Formula	Symmetry	Theory	Remark	Maximum zone-center phonon frequency (no LO-TO splitting) [cm^-1]
V2Ga3	P-1, No. 2	PET-MAD-S 1.6 (machine-learned potential)	without LO-TO splitting	281